Computed values

formula & space group & method & result \\
\hline
Y3PdCu2Al3 & No. 189 & r2SCAN & elastic constant C11 132 GPa; elastic constant C12 56.4 GPa; elastic constant C13 85.6 GPa; elastic constant C33 95.5 GPa; elastic constant C44 55.4 GPa \\
SbPO2F6 & No. 2 & r2SCAN+rVV10 & elastic constant C24 0.8 GPa; elastic constant C25 -0.9 GPa; elastic constant C26 -1.6 GPa; elastic constant C34 -0.4 GPa; elastic constant C35 -0.6 GPa; elastic constant C36 1.0 GPa \\
hexagonal perovskite Ba3MgIr2O9 & - & r2SCAN & elastic constant C11 208 GPa; elastic constant C12 76.8 GPa; elastic constant C13 69.9 GPa; elastic constant C33 246 GPa; elastic constant C44 44.4 GPa \\
MnCr2VO6 & No. 1 & r2SCAN+U & elastic constant C44 103 GPa; elastic constant C55 99.6 GPa; elastic constant C66 91.7 GPa; elastic constant C14 -3.8 GPa; elastic constant C15 4.4 GPa; elastic constant C16 -2.6 GPa \\
C24H20N6O2 & No. 2 & r2SCAN+rVV10 & elastic constant C11 23.3 GPa; elastic constant C12 8.8 GPa; elastic constant C13 9.5 GPa; elastic constant C22 34.4 GPa; elastic constant C23 18.4 GPa; elastic constant C33 32.5 GPa \\
TiTa2Si & Cmcm & r2SCAN & elastic constant C44 76.8 GPa; elastic constant C55 90.7 GPa; elastic constant C66 31.7 GPa \\
Al2Si2O7 & No. 12 & r2SCAN & elastic constant C11 244 GPa; elastic constant C12 161 GPa; elastic constant C13 146 GPa; elastic constant C22 334 GPa; elastic constant C23 155 GPa; elastic constant C33 398 GPa \\
AgAu2GeTe4 & I-42m & r2SCAN+rVV10 & elastic constant C11 66.0 GPa; elastic constant C12 52.1 GPa; elastic constant C13 52.9 GPa; elastic constant C33 66.8 GPa; elastic constant C44 18.7 GPa; elastic constant C66 17.8 GPa \\
ThP4O12 & No. 2 & r2SCAN & elastic constant C11 92.7 GPa; elastic constant C12 24.7 GPa; elastic constant C13 16.4 GPa; elastic constant C22 104 GPa; elastic constant C23 38.0 GPa; elastic constant C33 102 GPa \\
Ti6SiAs2 & P-62m & r2SCAN & elastic constant C11 268 GPa; elastic constant C12 110 GPa; elastic constant C13 86.4 GPa; elastic constant C33 232 GPa; elastic constant C44 91.9 GPa \\
Y3RuO7 & No. 20 & r2SCAN & elastic constant C44 99.4 GPa; elastic constant C55 90.2 GPa; elastic constant C66 85.1 GPa \\
CaMo2O(PO4)2 & No. 62 & r2SCAN+U & elastic constant C44 19.1 GPa; elastic constant C55 47.0 GPa; elastic constant C66 58.1 GPa \\
Na3MgMn2O6 & No. 1 & r2SCAN+U & elastic constant C45 0.7 GPa; elastic constant C46 0.6 GPa; elastic constant C56 0.9 GPa \\
YAu4In3 & No. 166 & r2SCAN & elastic constant C11 141 GPa; elastic constant C12 81.7 GPa; elastic constant C13 74.4 GPa; elastic constant C33 67.5 GPa; elastic constant C44 5.5 GPa; elastic constant C14 -10.1 GPa \\
Ni2Co3O8 & No. 2 & r2SCAN+U & elastic constant C45 -13.4 GPa; elastic constant C46 -6.4 GPa; elastic constant C56 -18.5 GPa \\
LaMnCuC & No. 129 & r2SCAN & elastic constant C11 163 GPa; elastic constant C12 73.8 GPa; elastic constant C13 50.6 GPa; elastic constant C33 174 GPa; elastic constant C44 19.4 GPa; elastic constant C66 77.1 GPa \\